{"compound": "V4Ga3NiO16", "space_group": "P-1, No. 2", "method": "r2SCAN+U", "V/N [Å^3/atom]": 11.4}
{"compound": "CaTh(PO4)2", "space_group": "P21", "method": "hybrid DFT (HSE06)", "calculated smallest direct gap [eV]": 6.49}
{"compound": "LaBa26O27", "space_group": "Fm-3m, No. 225", "method": "DFT (r2SCAN)", "enthalpy of formation [eV per atom]": -2.78}
{"compound": "layered perovskite Ti2Ca3O7", "experiment": "formation enthalpy -3950.5 kJ/mol (298 K)", "method": "hybrid DFT (HSE06)", "enthalpy of formation [eV per atom]": -3.23}
{"compound": "Sc6Al2N", "space_group": "Fm-3m", "method": "DFT (r2SCAN)", "remark": "the magnetic order is undecided", "magnetic moment per atom [μB per atom]": 0.09}
{"compound": "Ni2Sc3Y3", "space_group": "Pmc21, No. 26", "method": "DFT (r2SCAN)", "density [g/cc]": 4.58, "energy relative to competing phases [meV atom⁻¹]": 39, "cohesive energy [eV per atom]": 4.42, "Fermi-level density of states [per eV per atom]": 0.94}
{"compound": "Bi2Y4O11", "space_group": "C2, No. 5", "method": "DFT (r2SCAN)", "V/N [Å^3/atom]": 13.4}
{"compound": "Cu3V3Li", "space_group": "Cmmm, No. 65", "method": "DFT (r2SCAN)", "enthalpy of formation [eV per atom]": 0.03}
{"compound": "CdCaTl2F6", "space_group": "P4/mmm, No. 123", "method": "hybrid DFT (HSE06)", "calculated Eg [eV]": 4.07}
{"compound": "Sr2NaAsO4", "space_group": "Pmn21, No. 31", "method": "DFT (r2SCAN)", "density [g/cc]": 4.47, "energy relative to competing phases [meV atom⁻¹]": -20, "cohesive energy [eV per atom]": 4.75}
{"compound": "Zr2LiN3", "space_group": "P-3m1, No. 164", "method": "DD-r2SCANH with spin-orbit coupling", "calculated Eg [eV]": 2.94}
{"compound": "Sr2Si5N8", "space_group": "Cc, No. 9", "experiment": "Sr2Si5N8 (Pmn21): optical gap 4.4 eV (approximate, reflection spectrum)", "method": "hybrid DFT (HSE06)", "calculated Eg [eV]": 4.55}
{"compound": "Cr3C14Te6", "space_group": "P-3, No. 147", "method": "DFT (r2SCAN)", "density [g/cc]": 4.45, "energy relative to competing phases [meV atom⁻¹]": 24, "cohesive energy [eV per atom]": 5.81, "Fermi-level density of states [per eV per atom]": 0.17}
{"compound": "MgBa2TeO6", "space_group": "R-3m, No. 166", "method": "hybrid DFT (HSE06)", "calculated Eg [eV]": 4.89}
{"compound": "AgCa2O2Cl(10-17) surface", "space_group": "R-3m, No. 166", "method": "DFT (r2SCAN)", "surface energy per unit area [J/m^2]": 0.71}
{"compound": "NaBiS2 (sodium bismuth sulfide)", "space_group": "C2/m, No. 12", "method": "r2SCAN+rVV10", "density [g/cc]": 5.31, "energy relative to competing phases [meV atom⁻¹]": 11, "cohesive energy [eV per atom]": 3.33}